Calculated properties

GeO₆PdRu [P4₂nm] | r2SCAN shifted to the HSE06 gap | RI at 589 nm (polarization ⊥ c) 3.74 | refractive index at 589 nm for light polarized along c 4.25
C₉H₁₀O₃ [P2₁] | r2SCAN+rVV10 shifted to the HSE06 gap | n (λ = 589 nm, E at 34° to c) 1.68 | index of refraction along b at a wavelength of 589 nm 1.69 | real part of the refractive index at 589 nm with the electric field 32° off the a axis 1.78
BaAgScTe2Se [Cmcm] | r2SCAN+rVV10 shifted to the HSE06 gap | a-axis refractive index at 589 nm 3.33 | index of refraction along b at a wavelength of 589 nm 3.27 | refractive index at 589 nm for light polarized along c 3.35
C15H15FN4O4 [P-1] | r2SCAN+rVV10 shifted to the HSE06 gap | RI at 589 nm (vibration direction 11° from b) 1.49 | n (λ = 589 nm, E at 26° to c) 1.88 | real part of the refractive index at 589 nm with the electric field 55° off the a axis 1.93
Br₂ClSc₂ [C2/m] | r2SCAN+rVV10 shifted to the HSE06 gap | index of refraction along b at a wavelength of 589 nm 1.73 | index of refraction at 589 nm almost perpendicular to the ab-plane 1.61 | real part of the refractive index at 589 nm with the electric field 5° off the a axis 1.99
Bi₄SiTe₇ [P-3m1] | r2SCAN+rVV10 shifted to the HSE06 gap | RI at 589 nm (polarization ⊥ c) 6.18 | refractive index at 589 nm for light polarized along c 6.02
Ca₂CrF₆ [P2₁/c] | r2SCAN+U shifted to the HSE06 gap | index of refraction along b at a wavelength of 589 nm 1.41 | index of refraction at 589 nm almost perpendicular to the ab-plane 1.42 | real part of the refractive index at 589 nm with the electric field 6° off the a axis 1.43
EuI₂ [Pbca] | r2SCAN+rVV10 shifted to the HSE06 gap | a-axis refractive index at 589 nm 2.02 | index of refraction along b at a wavelength of 589 nm 2.02 | refractive index at 589 nm for light polarized along c 2.04
C₅H₅N₃OS [P2₁/c] | r2SCAN+rVV10 shifted to the HSE06 gap | real part of the refractive index at 589 nm with the electric field 39° off the a axis 1.54 | index of refraction along b at a wavelength of 589 nm 1.89 | n (λ = 589 nm, E at 34° to c) 2.00
BaAgCd2F8 [P-1] | r2SCAN shifted to the HSE06 gap | real part of the refractive index at 589 nm with the electric field 52° off the a axis 1.56 | n (λ = 589 nm, E at 40° to c) 1.66 | RI at 589 nm (vibration direction 38° from b) 1.71
K2Ge(OH)6 [R-3] | r2SCAN shifted to the HSE06 gap | RI at 589 nm (polarization ⊥ c) 1.59 | refractive index at 589 nm for light polarized along c 1.60
NaScCr₂O₈·2H₂O [C2/c] | r2SCAN shifted to the HSE06 gap | n (λ = 589 nm, E at 21° to c) 1.99 | index of refraction along b at a wavelength of 589 nm 2.04 | real part of the refractive index at 589 nm with the electric field 42° off the a axis 2.11